Calculated properties

Within r2SCAN, V3Rh2Ir (Cmmm) is found to have an avg. Bader charge (V) of 1.11 e, an avg. Bader charge (Rh) of -1.00 e and an avg. Bader charge (Ir) of -1.31 e.
C10H18Al2N2O12 (C2, #5) was studied in r2SCAN+rVV10, where its avg. Bader charge (N) equals -1.16 e, its avg. Bader charge (H) equals 0.28 e, its avg. Bader charge (Al) equals 2.59 e, its avg. Bader charge (C) equals 0.85 e and its avg. Bader charge (O) equals -1.36 e.
Ti3Mn2In (P4/mmm, #123) was studied in r2SCAN, where its avg. Bader charge (Ti) equals 1.11 e, its avg. Bader charge (Mn) equals -1.28 e and its avg. Bader charge (In) equals -0.79 e.
TiPdSb (P-62m, #189) was studied in r2SCAN, where its avg. Bader charge (Ti) equals 1.30 e, its avg. Bader charge (Pd) equals -0.70 e and its avg. Bader charge (Sb) equals -0.60 e.
La2Ni2Al (P4/mbm, #127) was studied in r2SCAN, where its avg. Bader charge (La) equals 1.20 e, its avg. Bader charge (Ni) equals -1.03 e and its avg. Bader charge (Al) equals -0.34 e.
Within r2SCAN+rVV10, K2Ca3I8 (C2/m) is found to have an avg. Bader charge (K) of 0.84 e, an avg. Bader charge (Ca) of 1.53 e and an avg. Bader charge (I) of -0.78 e.
Fe(SeO4)F (C2/c) was studied in r2SCAN+U, where its avg. Bader charge (Fe) equals 2.10 e, its avg. Bader charge (Se) equals 3.05 e, its avg. Bader charge (O) equals -1.10 e and its avg. Bader charge (F) equals -0.74 e.
Gd2Bi2O7 (Fd-3m, #227) was studied in r2SCAN, where its avg. Bader charge (Gd) equals 2.22 e, its avg. Bader charge (Bi) equals 2.20 e and its avg. Bader charge (O) equals -1.26 e.
Zn4InSn (F-43m, #216) was studied in r2SCAN, where its avg. Bader charge (Zn) equals -0.04 e, its avg. Bader charge (In) equals 0.16 e and its avg. Bader charge (Sn) equals 0.00 e.
Within r2SCAN, Mn3Co (I4/mmm, #139) is found to have an avg. Bader charge (Mn) of 0.19 e and an avg. Bader charge (Co) of -0.56 e.
Within r2SCAN, CaBeAsH (R-3m, #166) is found to have an avg. Bader charge (Ca) of 1.46 e, an avg. Bader charge (Be) of 1.57 e, an avg. Bader charge (As) of -2.18 e and an avg. Bader charge (H) of -0.85 e.
NiGeF6 (P-31c) was studied in r2SCAN+U, where its avg. Bader charge (Ni) equals 1.56 e, its avg. Bader charge (Ge) equals 2.82 e and its avg. Bader charge (F) equals -0.73 e.